Q: What does PBEsol, from the optical spectrum give for intermetallic MgCuSn (No. 216) (wavelength: 633, thickness: 10)?
A: The Drude plasma energy ħω_p is 7.06 eV.

Task: estimate the r²SCAN, from the optical spectrum result for spinel LiTi2O4 (Fd-3m).
Answer: Drude plasma energy ħω_p 2.20 eV

Q: What does r²SCAN, from the optical spectrum give for Li5SiSb4 (No. 12)?
A: The Drude plasma energy ħω_p is 4.23 eV.

Task: estimate the r²SCAN+rVV10, from the optical spectrum result for AsTe3 (R-3m).
Answer: Drude plasma energy ħω_p 10.63 eV

Q: What does r²SCAN, from the optical spectrum give for ZnHf2S4 (zinc hafnium sulfide) (No. 115)?
A: The Drude plasma energy ħω_p is 2.12 eV.

Q: What does r²SCAN, from the optical spectrum give for YSc2ON2 (P3m1)?
A: The Drude plasma energy ħω_p is 4.58 eV.

Q: What does r²SCAN, from the optical spectrum give for CuLaAsO (No. 129)?
A: The Drude plasma energy ħω_p is 3.33 eV.

Q: What does r²SCAN, from the optical spectrum give for half-Heusler PtMnSb?
A: The Drude plasma energy ħω_p is 5.29 eV.